{"formula": "the aqueous cleavage of the B-O bond of B(OH)2-OSi(OH)3 (a cluster model of borosilicate glass) by HF with acetic acid", "case": "3 further explicit waters, etchant at 1 mol/L, its parts already together, associative path", "xc": "ωB97M-V/SMD//B3LYP-D4", "remark": "this method missed its lab check; in ωB97M-V/SMD it lies below a neighboring minimum, so is no barrier from that side", "Gibbs energy of the second transition state relative to the separated reactants (H transfer, 25 °C) [kJ/mol]": 20.7}
{"formula": "normal Zn-O bond near the interface of a-Al2O3 on a-InGaZn4O7", "case": "0.2 Å into the amorphous Al2O3 from interface 1, total charge 0, reaction: Zn-O + H2O → Zn-OH + H-O", "xc": "RPBE + transition-state theory with a kT/h prefactor", "remark": "one path at one site in one model; not checked against measurements", "log10 of the zero-point-corrected forward rate per second (at 125 °C)": -5.8, "log10 of the zero-point-corrected forward rate per second (at 400 °C)": 2.1, "log10 of the zero-point-corrected reverse rate per second (at 125 °C)": -3.9, "log10 of the zero-point-corrected reverse rate per second (at 400 °C)": 3.2}
{"formula": "PtAl", "sg": "P2_13, cubic", "case": "vacant Al site", "xc": "PBEsol + dilute-defect thermodynamics", "remark": "not checked against measurements", "effective formation energy at low temperature (stoichiometric crystal) [eV]": 1.83}
{"formula": "bare NiSi (010) substrate (Pnma axes, b < a, c)", "case": "surface Ni atom (bonded to 4 Si, and to Cl of the adsorbate; 0.2 Å above the adsorbate-free surface's top heavy atom) beside reacted SiH2Cl2 (split into ClH2Si (on Ni and Si) and Cl (on Si)), coverage 0.89 per nm²", "xc": "r2SCAN+rVV10", "remark": "the thin slab distorts; the surface is metastable, as it has a lower form; other products may be lower", "shortest bond length Ni-Si [Å]": 2.22, "longest bond length Ni-Si [Å]": 2.35, "bond length Ni-Cl (to the adsorbate) [Å]": 2.45}
{"formula": "O-deficient site (V_O) with 2 H added, close to the a-HfO2/a-InGaZnO4 interface", "case": "5.7 Å into the amorphous HfO2 from interface 1", "xc": "HISS", "remark": "one site in one model; a lower structure may be missing; the passivant doesn't stay bonded at the defect; includes a wider rearrangement of the stack; not checked against measurements", "binding energy (positive if bound) relative to 2 free H atoms (Fermi level at the VBM of amorphous InGaZnO4) [eV]": 12.64, "binding energy (positive if bound) relative to 2 free H atoms (Fermi level at mid-gap of amorphous InGaZnO4) [eV]": 9.08, "binding energy (positive if bound) relative to 2 free H atoms (Fermi level at the CBM of amorphous InGaZnO4) [eV]": 5.53}
{"formula": "reaction Ru(EtCp)* + O* → Ru(cyclo[C(CH2CH3)CCHCHCH])* + OH* on Ru(10-15)", "xc": "rev-vdW-DF2", "remark": "this method missed its lab check; the barrier may be far too high, as the path may not begin at the reactant's lowest pose", "activation barrier from the separately adsorbed reactants [eV]": 1.58}
{"formula": "C2H6/fluorinated m-HfO2(-111) (18.3 F nm⁻²)", "case": "coverage 0.76 per nm², intact", "xc": "r2SCAN+rVV10", "remark": "the surface is metastable, as it has a lower form", "shortest nonbonded distance from adsorbate H to surface Hf [Å]": 2.96, "largest change in C-H bond length on adsorption [Å]": 0.006, "largest change in C-C bond length on adsorption [Å]": -0.001}
{"formula": "the gas-phase dissociative electron attachment e⁻ + BMe2(NEtMe) → BMe2 + NEtMe⁻", "xc": "CCSD(T)//ωB97X-D3(BJ)", "remark": "not checked against measurements", "thermochemical threshold energy at 0 K [eV]": 4.69}
{"formula": "Si3N4/Al0.25Ga0.75N structure with polar interfaces", "case": "N atom (bonded to 1 H at 1.02 Å and 2 Si at 1.69 to 1.80 Å; 5.2 Å into the amorphous Si3N4 from the interface at the metal face (0001) of Al0.25Ga0.75N) in a stack", "xc": "PBEsol ΔSCF on HSE06 geometries", "remark": "atoms' shifts narrowly missed their lab check; one small model of the interface; includes this model's interface dipole", "core-level N 1s binding-energy shift (relative to the mean line inside the Al0.25Ga0.75N) [eV]": 0.19, "initial-state part of the N 1s shift (relative to the mean line inside the Al0.25Ga0.75N) [eV]": -0.60, "final-state (screening) part of the N 1s shift (relative to the mean line inside the Al0.25Ga0.75N) [eV]": 0.79}
{"formula": "O_i in a-In-Ga-O (In:Ga = 1:5)", "case": "at a site where it rests at charge 0 as a peroxide ion, with O bonded to Ga at 1.91 Å, Ga at 2.04 Å, and O bonded to Ga at 2.08 Å, Ga at 2.21 Å", "xc": "HSE06 (relaxed in HSE06)", "remark": "a learned potential made the glass; not checked against measurements, and a related check on crystals missed; the RPA puts such levels lower in energy; one site in one model; includes a lasting rearrangement of the glass", "transition level below conduction band (0/-2) [eV]": 1.24}
{"formula": "interstitial H near the interface of amorphous Al2O3 on amorphous SiO2", "case": "3.6 Å into the amorphous SiO2 from interface 2, bonded to 1 O at charge +1, bonded to 1 Si at charge -1", "xc": "HISS", "remark": "one site in one model; a metastable level in HSE06; a lower state of another sort isn't counted; the same calculation in HSE06 missed its lab check", "transition level above valence band of amorphous Al2O3 (+1/0) [eV]": 5.62, "transition level above valence band of amorphous Al2O3 (0/-1) [eV]": 4.04}
{"formula": "Ba-substituted m-phase Hf0.5Zr0.5O2 (P21/c) with a Ba cation fraction of 3.12% and a compensating O-vacancy fraction of 1.56%", "case": "clamped to the polar phase's (001) plane at 0% biaxial strain, in its own lowest orientation, one quasi-random Zr16Hf15BaO63 cell", "xc": "r2SCAN+rVV10", "remark": "not checked against measurements", "mean static permittivity (at fixed strain)": 18.9, "static permittivity normal to the film (at fixed strain, with its long axis along the film's normal and its twofold axis in the film's plane)": 16.1, "mean optical permittivity": 4.75, "lowest principal static permittivity (at fixed strain)": 15.6, "middle principal static permittivity (at fixed strain)": 20.5, "highest principal static permittivity (at fixed strain)": 20.6}
{"formula": "[Au(C6H5N3)(H2O)]+ (solvent: water)", "case": "linear, singlet, ligand bound by 1 ring N, protonated at ring N; ligand, in any protonation state: benzotriazole", "xc": "B3LYP-D4/C-PCM with no outer waters", "highest harmonic wavenumber [cm-1]": 3776}
{"formula": "isolated neutral Nb–W diatomic system", "case": "lowest electronic state found, head-on collision, by centre-of-mass energy", "xc": "scalar-relativistic ωB97M-V", "remark": "not checked against measurements; lacks spin-orbit coupling, which matters here", "distance of closest approach (at 1 eV) [Å]": 1.681, "distance of closest approach (at 3 eV) [Å]": 1.626, "distance of closest approach (at 10 eV) [Å]": 1.513, "distance of closest approach (at 30 eV) [Å]": 1.360, "distance of closest approach (at 100 eV) [Å]": 1.147}
{"formula": "an isolated pair of neutral F and In atoms", "case": "lowest electronic state found, the interaction energy over the bare nuclei's repulsion", "xc": "scalar-relativistic r2SCAN", "remark": "not checked against measurements", "screening function (1.1 Å apart)": 0.00741, "screening function (1.2 Å apart)": 0.00451, "screening function (1.3 Å apart)": 0.00243, "screening function (1.4 Å apart)": 0.000969, "screening function (1.5 Å apart)": -3.42e-05, "screening function (1.6 Å apart)": -0.000714}
{"formula": "N on O's site in amorphous In-Ga-Zn oxide (In:Ga:Zn = 2:2:1)", "case": "at an O site originally bonded to In at 2.04 Å, In at 2.06 Å, In at 2.07 Å", "xc": "r2SCAN meta-GGA", "remark": "a learned potential made the glass; not checked against measurements, and a related check on crystals missed; the RPA puts such levels lower in energy; one site in one model", "transition level below conduction band (+1/-1) [eV]": 0.94}